LiAgF₃ (lithium silver fluoride) (No. 65) was studied in DFT-r2SCAN, where its ΔE for F₂ release equals 3.31 eV per molecule and its first-stage gravimetric F₂ release capacity equals 7.4 %.

LiAg2F4 (Fddd) was studied in DFT-r2SCAN, where its ΔE for F₂ release equals 3.32 eV per molecule and its first-stage gravimetric F₂ release capacity equals 2.2 %.